Relaxed structures from a DFT study of the aqueous equilibrium [Ce(H2O)8]³⁺ + CH4N2O ⇌ [Ce(CH4N2O)(H2O)7]³⁺ + H2O; ligand, in any protonation state: urea

They can include metastable forms and fragments. Learned potentials proposed many of the starting structures.

A dissolved species (1 C, 1 Ce, 20 H, 2 N and 9 O atoms, charge +3, doublet), relaxed in B3LYP-D4 in a continuum of water:
33
pbc="F F F"
Ce -0.651 -0.009 -0.155
N 3.144 -0.237 0.527
C 2.574 0.93 0.881
N 3.363 1.915 1.356
O 1.327 1.111 0.775
H 2.546 -0.979 0.161
H 4.144 -0.387 0.606
H 2.939 2.797 1.624
H 4.367 1.8 1.457
O -0.882 2.493 -0.864
O -3.087 0.696 -0.84
O 0.895 0.551 -2.186
O -2.291 -1.932 0.494
O -1.762 1.29 1.805
O -0.066 -1.11 2.144
O 1.003 -2.025 -0.491
O -1.319 -1.315 -2.334
H -1.66 0.829 2.653
H -2.65 -1.895 1.395
H 0.817 -2.812 0.047
H -3.107 1.418 -1.488
H -2.25 -1.233 -2.595
H -0.283 -2.05 2.25
H 0.792 -0.104 -2.895
H -1.05 3.114 -0.137
H -0.07 2.812 -1.289
H -1.152 -2.27 -2.285
H 1.117 -2.351 -1.399
H -3.064 -2.035 -0.084
H -3.69 0.019 -1.184
H 0.873 -1.036 2.379
H 1.848 0.595 -2.012
H -2.717 1.411 1.687

A dissolved species (1 C, 1 Ce, 18 H, 2 N and 8 O atoms, charge +3, doublet), relaxed in B3LYP-D4 in a continuum of water:
30
pbc="F F F"
Ce -0.384 -0.57 0.211
N 1.703 2.367 -1.036
C 2.142 1.816 0.109
N 3.263 2.3 0.676
O 1.518 0.857 0.655
H 2.196 3.134 -1.483
H 0.857 1.994 -1.466
H 3.786 3.066 0.263
H 3.597 1.884 1.539
O -0.812 0.856 -1.887
O -0.265 -0.668 2.793
O -1.392 1.658 1.01
O -1.389 -2.175 -1.58
O 1.501 -1.294 -1.398
O -2.767 -1.187 0.957
O 0.331 -2.939 0.944
H 2.07 -0.577 -1.721
H -1.611 1.406 -1.915
H -3.461 -1.232 0.279
H -1.901 -2.925 -1.237
H -0.674 -1.437 3.222
H -0.266 -3.407 1.55
H -2.322 1.843 0.801
H 1.201 -1.764 -2.193
H -1.968 -1.749 -2.233
H 0.5 -3.56 0.218
H -0.903 2.454 0.746
H -3.156 -0.695 1.697
H -0.748 0.436 -2.76
H -0.644 0.106 3.239

A dissolved species (1 C, 1 Ce, 16 H, 2 N and 7 O atoms, charge +3, doublet), relaxed in B3LYP-D4 in a continuum of water:
27
pbc="F F F"
Ce -0.234 -0.587 -0.509
N 1.194 1.81 2.158
C 1.943 1.587 1.066
N 3.021 2.355 0.839
O 1.642 0.661 0.249
H 1.437 2.528 2.834
H 0.398 1.195 2.329
H 3.306 3.088 1.482
H 3.585 2.178 0.014
O -0.527 0.132 -2.941
O 1.467 -1.951 -1.852
O -0.184 -2.897 0.535
O -2.683 -1.264 -0.772
O -0.95 -0.291 1.956
O -1.292 1.73 -0.429
H -1.871 -0.018 2.104
H 1.855 -1.521 -2.631
H -2.258 1.799 -0.5
H -0.612 -0.57 -3.606
H -3.325 -0.572 -0.999
H -0.859 -3.133 1.191
H -1.045 2.297 0.32
H -1.228 0.772 -3.144
H -0.81 -1.056 2.538
H 1.202 -2.836 -2.15
H -3.086 -1.762 -0.043
H -0.085 -3.675 -0.037

A dissolved species (1 C, 1 Ce, 20 H, 2 N and 9 O atoms, charge +3, doublet), relaxed in B3LYP-D4 in a continuum of water:
33
pbc="F F F"
Ce -0.672 0.014 -0.159
N 3.16 -0.266 0.369
C 2.618 0.91 0.73
N 3.433 1.894 1.16
O 1.369 1.102 0.671
H 2.539 -1.003 0.029
H 4.162 -0.426 0.405
H 3.027 2.78 1.44
H 4.438 1.77 1.226
O -0.678 2.605 -0.661
O -2.953 0.942 -1.036
O 0.753 0.495 -2.277
O -2.603 -1.559 0.627
O -1.769 1.223 1.859
O -0.028 -1.131 2.1
O 0.977 -2.029 -0.526
O -1.465 -1.446 -2.173
H -1.887 0.662 2.641
H -2.681 -1.694 1.584
H 0.823 -2.797 0.047
H -2.918 1.424 -1.877
H -2.422 -1.445 -2.333
H -0.328 -2.047 2.206
H 0.769 -0.237 -2.914
H -1.382 3.105 -0.22
H 0.149 2.943 -0.281
H -1.213 -2.382 -2.138
H 1.055 -2.387 -1.425
H -2.604 -2.45 0.242
H -3.638 0.266 -1.156
H 0.927 -1.152 2.268
H 1.684 0.711 -2.109
H -2.643 1.606 1.681

A dissolved species (1 C, 1 Ce, 20 H, 2 N and 9 O atoms, charge +3, doublet), relaxed in B3LYP-D4 in a continuum of water:
33
pbc="F F F"
Ce 0.497 0.111 -0.498
N -2.286 -1.75 2.823
C -1.802 -0.787 2.013
N -2.291 0.461 2.133
O -0.909 -1.064 1.162
H -1.914 -2.691 2.742
H -2.998 -1.561 3.521
H -1.913 1.194 1.531
H -2.998 0.691 2.824
O 0.324 1.686 -2.568
O 2.35 -1.45 0.473
O -1.925 -0.014 -1.474
O 1.257 0.882 1.882
O 2.593 1.653 -0.566
O 0.043 -2.4 -1.137
O -0.839 2.25 0.211
O 1.921 -0.727 -2.515
H -0.449 2.271 -2.596
H 0.345 1.249 -3.435
H 2.424 -1.36 1.436
H 2.176 -2.391 0.313
H -1.974 -0.044 -2.443
H -2.414 -0.795 -1.17
H 1.708 1.741 1.909
H 0.563 0.938 2.558
H 3.398 1.274 -0.178
H 2.847 1.929 -1.461
H -0.374 -2.537 -2.002
H -0.615 -2.695 -0.485
H -0.331 2.973 0.613
H -1.405 2.667 -0.457
H 2.355 -1.583 -2.375
H 2.632 -0.123 -2.784

A dissolved species (1 C, 1 Ce, 18 H, 2 N and 8 O atoms, charge +3, doublet), relaxed in B3LYP-D4 in a continuum of water:
30
pbc="F F F"
Ce 0.115 -0.695 -0.193
N -1.326 3.683 -0.264
C -0.563 2.686 0.215
N -0.091 2.773 1.476
O -0.31 1.673 -0.502
H -1.709 3.601 -1.201
H -1.531 4.515 0.281
H -0.203 3.624 2.02
H 0.607 2.086 1.764
O 0.116 -2.943 -1.483
O 0.364 -2.588 1.526
O -1.449 -0.136 1.79
O -2.294 -1.107 -0.959
O 0.314 -0.152 -2.719
O 2.579 -1 -0.847
O 1.649 0.335 1.67
H 2.574 0.487 1.417
H -2.457 -1.069 -1.915
H 2.762 -1.386 -1.719
H -0.611 -3.088 -2.109
H -1.419 -0.742 2.547
H -0.189 0.626 -3.011
H 0.841 -3.381 1.233
H 0.925 -3.156 -1.976
H 3.145 -1.484 -0.225
H 1.688 -0.148 2.511
H -2.971 -0.541 -0.556
H 0.735 -2.366 2.395
H -1.358 0.756 2.165
H 0.068 -0.864 -3.331

A dissolved species (1 C, 1 Ce, 16 H, 2 N and 7 O atoms, charge +3, doublet), relaxed in B3LYP-D4 in a continuum of water:
27
pbc="F F F"
Ce -0.019 0.741 -0.454
N -0.014 -2.917 0.708
C 1.073 -2.189 1.008
N 1.979 -2.685 1.868
O 1.251 -1.043 0.49
H -0.168 -3.837 1.109
H -0.689 -2.53 0.049
H 1.876 -3.604 2.287
H 2.801 -2.133 2.09
O -1.27 0.262 1.728
O -1.605 -1.15 -1.175
O -0.251 1.346 -2.929
O -2.066 2.286 -0.508
O 0.718 2.676 1.023
O 2.3 1.344 -1.316
H 3.055 1.239 -0.714
H -2.538 -1.068 -0.917
H -1.281 -0.647 2.066
H 1.667 2.88 1.048
H -1.126 1.241 -3.336
H -2.196 2.888 0.243
H 0.423 2.684 1.948
H -2.187 0.573 1.786
H -2.933 1.879 -0.667
H 0.376 0.954 -3.558
H 2.436 2.196 -1.762
H -1.615 -1.388 -2.117

A dissolved species (1 C, 1 Ce, 20 H, 2 N and 9 O atoms, charge +3, doublet), relaxed in B3LYP-D4 in a continuum of water:
33
pbc="F F F"
Ce -0.559 -0.487 0.017
N 1.829 2.442 -0.604
C 2.282 1.54 0.296
N 3.363 1.855 1.034
O 1.689 0.438 0.466
H 2.373 3.273 -0.823
H 1.14 2.118 -1.286
H 3.875 2.72 0.892
H 3.692 1.196 1.731
O -0.378 1.053 -2.091
O -0.358 -0.067 2.596
O -1.046 2.041 0.643
O -1.532 -2.301 -1.571
O 1.148 -1.374 -1.778
O -2.98 0.247 -0.612
O -2.342 -1.906 1.294
O 0.571 -2.588 1.052
H 2.033 -1.058 -1.535
H -1.162 1.576 -2.322
H -3.113 -1.404 1.603
H -1.431 -2.15 -2.524
H -0.427 -0.872 3.133
H 0.555 -3.366 0.472
H -3.06 1.212 -0.674
H -1.181 2.13 1.6
H 1.227 -2.341 -1.814
H -2.47 -2.509 -1.439
H 1.509 -2.45 1.261
H -0.287 2.615 0.443
H -2.012 -2.377 2.075
H -0.132 0.575 -2.899
H -3.322 -0.096 -1.453
H 0.507 0.314 2.818

A dissolved species (1 C, 1 Ce, 20 H, 2 N and 9 O atoms, charge +3, doublet), relaxed in B3LYP-D4 in a continuum of water:
33
pbc="F F F"
Ce -0.097 0.423 -0.621
N -0.037 -2.374 2.263
C 0.033 -1.039 2.528
N 0.722 -0.642 3.609
O -0.496 -0.203 1.749
H 0.251 -3.041 2.974
H -0.796 -2.673 1.655
H 1.118 -1.303 4.271
H 0.831 0.352 3.783
O -0.751 -0.321 -3.03
O 1.938 0.529 -2.28
O -2.577 1.149 -0.836
O 1.386 -1.712 -0.368
O -0.613 2.535 0.828
O -1.672 -1.678 -0.712
O -0.082 2.613 -2.035
O 2.082 1.117 0.631
H 2.773 0.437 0.591
H 1.904 -0.139 -2.982
H -0.064 3.317 0.66
H -0.949 3.025 -2.177
H -0.757 0.38 -3.701
H 1.341 -2.339 -1.107
H -2.291 -1.726 0.033
H -3.253 0.453 -0.804
H -1.182 -2.515 -0.687
H 0.302 2.507 -2.92
H -2.826 1.785 -0.146
H 1.945 1.282 1.577
H -1.632 -0.725 -3.069
H 2.811 0.422 -1.87
H -0.493 2.331 1.769
H 1.132 -2.225 0.423

A dissolved species with 12 outer waters (1 C, 1 Ce, 44 H, 2 N and 21 O atoms, charge +3, doublet), relaxed in B3LYP-D4 in a continuum of water:
69
pbc="F F F"
Ce -0.054 0.781 0.196
N 3.453 0.251 1.597
C 3.077 1.548 1.597
N 3.913 2.447 2.152
O 1.969 1.911 1.11
H 2.886 -0.411 1.062
H 4.378 -0.008 1.934
H 3.631 3.42 2.194
H 4.81 2.151 2.537
O -0.206 3.091 -1.016
O -2.617 1.511 -0.24
O 1.838 1.206 -1.615
O -1.682 -1.151 0.824
O -0.777 2.347 2.137
O 0.427 -0.105 2.696
O 1.411 -1.309 0.083
O -0.783 -0.138 -2.182
H -0.757 1.791 2.932
H -1.474 -1.705 1.613
H 1.216 -2.126 0.594
H -2.676 1.766 -1.186
H -1.404 0.508 -2.579
H 0.082 -1.003 2.901
H 1.831 0.69 -2.451
H -0.553 3.911 -0.568
H 0.689 3.298 -1.328
H -1.252 -1.006 -2.08
H 1.754 -1.644 -0.78
H -2.652 -0.977 0.831
H -3.29 0.802 -0.104
H 1.374 -0.142 2.9
H 2.735 1.122 -1.26
H -1.655 2.787 2.108
O 2.226 -2.496 -2.262
H 3.161 -2.718 -2.383
H 2.003 -1.833 -2.961
O -1.252 5.233 0.222
H -2.021 4.796 0.66
H -1.638 5.868 -0.401
O -2.07 2.204 -2.842
H -1.357 2.726 -2.409
H -2.461 2.766 -3.528
O -4.526 -2.316 -1.76
H -5.002 -3.138 -1.571
H -3.569 -2.56 -1.752
O 6.142 0.614 2.896
H 7.007 0.649 2.459
H 6.342 0.369 3.814
O -0.694 -2.602 2.88
H -1.152 -3.122 3.556
H -0.149 -3.226 2.341
O 0.324 -4.296 -1.511
H 0.353 -5.152 -1.963
H 1.052 -3.749 -1.899
O 0.917 -3.851 1.125
H 0.681 -4.171 0.219
H 1.705 -4.348 1.389
O 1.356 -0.447 -3.775
H 0.456 -0.374 -3.365
H 1.254 -0.279 -4.724
O -1.817 -2.554 -1.523
H -1.124 -3.25 -1.6
H -1.728 -2.2 -0.606
O -3.095 3.595 1.396
H -3.987 3.681 1.763
H -3.116 2.846 0.746
O -4.287 -0.569 0.305
H -4.507 -1.212 -0.419
H -5.069 -0.5 0.872

A dissolved species with 12 outer waters (1 C, 1 Ce, 44 H, 2 N and 21 O atoms, charge +3, doublet), relaxed in B3LYP-D4 in a continuum of water:
69
pbc="F F F"
Ce 0.136 0.474 -0.32
N 3.797 0.432 0.882
C 3.156 1.602 1.072
N 3.803 2.577 1.74
O 1.977 1.785 0.651
H 3.339 -0.286 0.319
H 4.765 0.327 1.183
H 3.338 3.466 1.883
H 4.766 2.442 2.047
O -0.431 2.96 -0.978
O -2.442 1.169 -0.89
O 1.877 1.244 -2.271
O -1.441 -1.564 0.192
O -0.933 1.642 1.782
O 0.889 -0.868 1.812
O 2 -1.291 -0.697
O -0.485 -0.484 -2.595
H -0.7 1.201 2.628
H -1.828 -1.514 1.103
H 1.593 -2.175 -0.548
H -2.155 2.069 -1.137
H -1.435 -0.466 -2.846
H 1.84 -0.803 1.986
H 2.16 0.461 -2.794
H -0.271 3.594 -0.242
H -0.011 3.322 -1.794
H -0.154 -1.374 -2.86
H 2.334 -1.304 -1.621
H -2.205 -1.793 -0.384
H -2.817 0.749 -1.699
H 0.448 -0.639 2.663
H 2.677 1.548 -1.813
H -1.917 1.592 1.757
O -3.635 1.126 1.512
H -3.414 1.153 0.548
H -4.361 1.751 1.652
O -0.205 4.281 1.435
H 0.72 4.405 1.699
H -0.43 3.366 1.726
O -2.682 -1.222 2.601
H -3.207 -0.445 2.307
H -3.321 -1.918 2.881
O -3.677 -2.401 -1.26
H -3.61 -3.326 -1.546
H -4.473 -2.366 -0.705
O 2.611 -1.184 -3.402
H 1.965 -1.913 -3.546
H 3.462 -1.491 -3.748
O 0.54 -2.975 -3.198
H 0.073 -3.583 -3.79
H 0.468 -3.353 -2.29
O -0.629 -0.095 3.908
H -0.532 -0.174 4.868
H -1.449 -0.585 3.644
O 0.379 -3.493 -0.508
H 0.414 -4.285 0.049
H -0.336 -2.916 -0.141
O 0.756 3.483 -3.391
H 1.411 4.192 -3.477
H 1.273 2.677 -3.157
O 6.428 1.195 2.111
H 7.217 1.427 1.595
H 6.777 0.862 2.952
O -4.379 -3.227 3.441
H -4.03 -4.106 3.221
H -5.261 -3.209 3.038
O -3.205 -0.366 -2.988
H -3.541 -1.155 -2.502
H -3.786 -0.223 -3.75

A dissolved species with 12 outer waters (1 C, 1 Ce, 42 H, 2 N and 20 O atoms, charge +3, doublet), relaxed in B3LYP-D4 in a continuum of water:
66
pbc="F F F"
Ce 0.51 -0.277 0.305
N 2.583 2.754 -0.891
C 3.169 1.971 0.053
N 4.46 2.197 0.343
O 2.505 1.093 0.672
H 3.187 3.331 -1.477
H 1.709 2.394 -1.289
H 4.991 2.896 -0.178
H 4.902 1.658 1.08
O 0.099 1.355 -1.634
O 1.1 -0.514 2.837
O -0.593 1.897 1.24
O -1.089 -1.604 -1.266
O 2.161 -0.876 -1.584
O -1.622 -1.02 1.683
O 1.32 -2.663 0.684
H 1.862 -0.509 -2.445
H -0.798 1.754 -1.553
H -2.527 -1.17 1.327
H -1.453 -2.43 -0.862
H 1.1 -1.442 3.119
H 0.666 -3.152 1.236
H -1.342 2.073 0.623
H 2.195 -1.848 -1.725
H -1.888 -1.057 -1.465
H 1.427 -3.165 -0.154
H -0.042 2.72 1.211
H -1.701 -0.439 2.474
H 0.191 0.959 -2.53
H 0.369 -0.088 3.345
O -1.166 0.783 3.66
H -1.055 1.431 2.929
H -1.612 1.242 4.41
O -2.414 1.967 5.818
H -3.335 2.22 5.645
H -1.99 2.788 6.116
O 1.781 -3.615 -1.874
H 1.133 -3.464 -2.6
H 2.425 -4.259 -2.203
O 5.057 4.232 -1.726
H 5.182 5.174 -1.535
H 5.663 4.048 -2.46
O -2.381 2.19 -0.841
H -2.903 1.387 -1.091
H -2.916 2.959 -1.087
O -0.098 -2.575 -3.601
H -0.767 -3.04 -4.125
H -0.564 -2.242 -2.791
O 0.913 4.17 1.118
H 0.4 4.933 0.808
H 1.509 3.946 0.375
O 0.839 -0.014 -3.883
H 0.472 -0.917 -4.032
H 1.171 0.3 -4.737
O -3.44 -0.196 -1.537
H -4 -0.303 -2.321
H -3.847 -0.748 -0.824
O -4.003 -1.829 0.529
H -3.577 -2.685 0.287
H -4.812 -2.046 1.016
O -0.795 -3.574 2.155
H -0.876 -3.936 3.05
H -1.127 -2.642 2.188
O -2.25 -3.822 -0.131
H -2.317 -4.674 -0.588
H -1.754 -3.986 0.705

A dissolved species with 12 outer waters (1 C, 1 Ce, 42 H, 2 N and 20 O atoms, charge +3, doublet), relaxed in B3LYP-D4 in a continuum of water:
66
pbc="F F F"
Ce 0.62 0.212 0.436
N 3.114 2.904 -0.803
C 3.361 2.435 0.445
N 4.382 2.968 1.139
O 2.673 1.498 0.933
H 3.532 3.779 -1.109
H 2.23 2.611 -1.233
H 4.96 3.712 0.76
H 4.598 2.599 2.059
O 0.741 1.504 -1.783
O 0.764 0.318 2.994
O -0.205 2.728 0.74
O -0.79 -1.195 -1.227
O 2.507 -0.988 -0.821
O -1.794 0.201 1.217
O 0.894 -2.196 1.273
H 3.134 -0.412 -1.322
H -0.09 2.008 -1.93
H -2.596 -0.122 0.751
H -1.326 -1.901 -0.79
H 0.15 -0.282 3.475
H 0.119 -2.615 1.725
H -0.882 2.832 0.027
H 2.131 -1.585 -1.509
H -1.45 -0.632 -1.697
H 1.161 -2.814 0.575
H 0.501 3.347 0.501
H -2.106 0.555 2.08
H 0.994 1.062 -2.629
H 0.499 1.218 3.286
O -2.838 0.375 -2.209
H -3.448 -0.028 -1.543
H -3.248 0.234 -3.076
O -2.404 -3.031 0.033
H -2.079 -3.148 0.959
H -2.549 -3.92 -0.322
O -1.712 2.743 -1.537
H -2.249 1.953 -1.799
H -2.102 3.506 -1.988
O 1.731 0.16 -3.941
H 1.489 0.297 -4.869
H 1.505 -0.78 -3.723
O -2.543 1.144 3.707
H -3.412 1.522 3.908
H -1.887 1.881 3.763
O -0.42 2.8 3.463
H -0.152 3.631 3.882
H -0.415 2.959 2.489
O -1.312 -3.164 2.529
H -1.387 -2.466 3.23
H -1.254 -4.011 2.995
O 1.129 -2.236 -2.85
H 1 -3.153 -3.185
H 0.317 -1.986 -2.349
O -3.996 -0.851 -0.108
H -3.618 -1.763 -0.06
H -4.882 -0.889 0.281
O -1.22 -1.139 4.312
H -1.832 -0.367 4.241
H -1.131 -1.332 5.257
O 0.857 -4.803 -3.838
H 0.062 -4.93 -4.38
H 0.791 -5.483 -3.149
O 4.077 0.569 -2.488
H 3.342 0.52 -3.139
H 3.966 1.437 -2.059
